We ran r2SCAN on orthorhombic intermetallic Mg2AuZn (space group Cmcm) (remark: metallic, and in good metals electrons carry most of the heat) and found that its bulk over shear modulus is 2.10, its longitudinal sound speed is 4.09 km/s, its transverse sound speed is 2.20 km/s, its mean sound speed is 2.46 km/s, its Debye temperature is 280 K and its minimum lattice thermal conductivity is 0.69 W/(m K).
We ran r2SCAN on Ca3Ag8Zn (space group R3m) and found that its plasma frequency is 4.55 eV, its rms Fermi velocity is 6.04 ×10⁵ m/s, its resistivity times mean free path is 15.9 ×10⁻¹⁶ Ω m², its lowest plasma frequency is 4.12 eV, its highest plasma frequency is 5.30 eV and its resistivity times mean free path along best axis is 12.4 ×10⁻¹⁶ Ω m².
When hexagonal intermetallic Y3Mg3Au2Zn (space group P-62m) is calculated with r2SCAN, the field gradient Vzz (Y) is 4.38 ×10²¹ V/m², the field gradient's asymmetry (Y) is 0.20, the field gradient Vzz (Mg) is 0.42 ×10²¹ V/m², the field gradient's asymmetry (Mg) is 0.33, the quadrupole coupling size (Mg) is 2.03 MHz and the highest NQR line (Mg) is 0.595 MHz.
We ran r2SCAN on tetragonal europium osmium iridium silicide EuOsIrSi2 (space group I-4m2) and found that its permittivity at 633 nm (ε1) is 5.7 and its permittivity at 633 nm (ε2) is 13.
We ran r2SCAN on filled skutterudite Ru4BaP12 and found that its states at the Fermi level is 0.21 per eV per atom.
We ran r2SCAN+rVV10 on C20H15BrN2OS (space group P-1) and found that its volume is 10.6 Å³ per atom.
We ran r2SCAN shifted to the HSE06 gap on tetragonal calcium copper sulfide CaCu2S2 (space group I41/amd) and found that its refractive index at 589 nm (across c) is 2.63 and its refractive index at 589 nm (along c) is 2.57.
When tetragonal BiAg2SbSe4 (space group I-4m2) is calculated with HSE06, the theoretical band gap with spin-orbit coupling is 0.00 eV.
When monoclinic Ag3GeF9 (space group C2/c) is calculated with HSE06, the theoretical band gap is 1.04 eV.
When cubic ScKCs2At6 (space group Fm-3m) is calculated with r2SCAN+rVV10 shifted to the HSE06 gap, the refractive index at long wavelengths is 1.99, the electronic permittivity is 3.94, the refractive index at 589 nm is 2.09, the Abbe number is 11, the onset of direct absorption at 1 per μm is 3.29 eV and the theoretical onset above band gap is 0.19 eV.
When ZnGa2VO6 (space group C2/c) is calculated with r2SCAN+U, the hole mass (along c) is 2.1 m_e and the hole mass (along b) is 38 m_e.
When orthorhombic intermetallic Ca3Ni2Ga9 (space group Immm) is calculated with r2SCAN, the plasma frequency is 3.64 eV, the rms Fermi velocity is 5.10 ×10⁵ m/s, the resistivity times mean free path is 20.4 ×10⁻¹⁶ Ω m², the lowest plasma frequency is 3.24 eV, the highest plasma frequency is 4.14 eV and the resistivity times mean free path along best axis is 16.7 ×10⁻¹⁶ Ω m².